{"compound": "Ruddlesden-Popper Ca5Hf4O13", "system": "stress-free, space group Cmc21", "method": "r²SCAN+rVV10", "remark": "not checked against measurements", "effective coordination number (ECoN) of Hf": 6, "maximum atomic displacement of Hf relative to its ideal position [Å]": 0.18, "maximum atomic displacement of O relative to its ideal position [Å]": 0.72}